Formula; Space group; System; Method; Remark; Result
H atom adsorbed on the clean Cu(110) surface; -; coverage of 0.93 nm⁻²; RPBE; -; shortest bond from adsorbate H to surface Cu 1.66 Å
PtAl; P213; -; r²SCAN; not checked against measurements; bulk ballistic conductance per area at 300 K (along [110]) 0.196 ×10¹⁵ S/m²
otherwise bare InP(110); -; "reaction C2H5* → H* + C2H4(g) (β-hydride elimination; the group's β H atom goes to a surface P atom that is bonded to its site) at two bonded surface atoms (In-C2H5 and bare P), in-plane supercell area 1.47 nm²"; transition-state theory on RPBE//r2SCAN+rVV10; "not checked against measurements; the reference surface relaxed to a lower form"; "log10 of the rate constant of crossing the barrier in s⁻¹ (400 °C) 5.3; log10 of the rate constant of crossing the barrier in s⁻¹ (550 °C) 6.7; log10 of the rate constant of crossing the barrier in s⁻¹ (700 °C) 7.6"
gaseous SnF(NH2); -; name: amidofluorotin; binary-encounter-Bethe (BEB) theory on Hartree-Fock orbitals with an ωB97M-V threshold; not checked against measurements; "peak total electron-impact ionization cross section 7.11 Å²; electron energy at the peak of the ionization cross section 76 eV"
methylated amorphous SiO2 (a model of SiOCH), with 2.8 Si-CH3 and 1.4 OH per nm²; -; "reaction [C7H5O2]* + Ru(EtCp)2 → EtCp* + [C7H5O2]Ru(EtCp) (Ru(EtCp)2 = bis(ethylcyclopentadienyl)ruthenium) at a full inhibitor layer of benzoic acid (bound by PhCOOH + OH* → C7H5O2* + H2O; 0.7 per nm²), 1.45 nm² cell, gas at 10 Pa"; transition-state theory on ωB97M-V//r2SCAN+rVV10; "not checked against measurements; a higher saddle may lie on the way; from a constrained structure, not a true saddle; one patch of a glass that a learned potential made; the slab may have a lower form; with estimated vibrations"; "log10 of the net rate per site in s⁻¹, ignoring competing reactions (150 °C) -40.6; log10 of the net rate per site in s⁻¹, ignoring competing reactions (250 °C) -33.1; log10 of the net rate per site in s⁻¹, ignoring competing reactions (350 °C) -27.9"
C/Ir(100) (fcc) with one C adatom per cell; -; cell cross-section parallel to the surface: 118 Å²; r²SCAN; -; mean Ir-C bond length between added atoms and the substrate 2.13 Å
hydroxylated monoclinic HfO2 (-111) facet with 2.3 terminal OH and 2.3 μ-OH groups per nm²; -; "surface Hf atom (bonded to 6 O, and to O of the adsorbate; 2.0 Å below the adsorbate-free surface's top heavy atom) beside intact adsorbed acetone, surface coverage 0.76 nm⁻²"; r2SCAN+rVV10; a bond of the surface opens; "shortest bond length Hf-O 2.07 Å; longest bond length Hf-O 2.30 Å; bond length Hf-O (to the adsorbate) 2.04 Å"
MoI3* dissociation to MoI2* + I* at the (321) surface of molybdenum; -; -; rev-vdW-DF2; "this method puts whole depositions too far uphill; a bond is so stretched that an adsorbate may be little more than its pieces"; reaction energy (each species adsorbed separately) -0.20 eV
the reaction CH3C(C)CH2* → CH3C(C)CH* + H* on Ru(10-15); -; -; rev-vdW-DF2; this method missed its lab check; activation barrier from the adsorbed reactant 0.30 eV
perovskite cell of 4 SrTiO3 units with 1 of its titanium atoms replaced by silicon; -; P4/m symmetry, cell clamped at its zero-stress size and shape, pseudocubic a ≤ b ≤ c, single domain, T = 0 K; LDA; "the same calculation in r2SCAN+rVV10 missed its lab check; omits the quantum motion that keeps real SrTiO3 non-polar"; "permittivity between fields of ±1 MV/cm (along b) 85.2; polarization induced by 1 MV/cm (along b) 7.45 μC/cm²; energy density stored at 1 MV/cm (along b) 3.57 J/cm³"
HfO2/SiO2 on Si(001) (model 2); -; "Si atom (bonded to 4 O at 1.61 to 1.64 Å; 2.3 Å into the amorphous SiO2 from the SiO2/HfO2 interface nearest the channel's upper face) in a stack"; PBEsol ΔSCF on HSE06 geometries; "atoms' shifts narrowly missed their lab check; one small model of the interface; the frozen core made Si's shifts 12% too large in test molecules; includes this model's interface dipole"; "core-level Si 2p binding-energy shift (relative to the mean line inside the Si) 3.66 eV; initial-state part of the Si 2p shift (relative to the mean line inside the Si) 1.64 eV; final-state (screening) part of the Si 2p shift (relative to the mean line inside the Si) 2.02 eV"
gas-phase dissociative ionization e⁻ + ZnMe(CF3) → Zn(CF3)⁺ + CH3 + 2 e⁻; -; -; PBE0-D3(BJ)//ωB97X-D3(BJ); not checked against measurements; thermochemical threshold energy at 0 K 11.21 eV